Task: estimate the r²SCAN result for rhombohedral BaPb2Nb2O8 (#160) (remark: doubtful: the cell and its end members may not have kept one structure).
Answer: ΔE_mix vs. R-3m Ba3Nb2O8 and R-3m Pb3Nb2O8 -0.595 meV/atom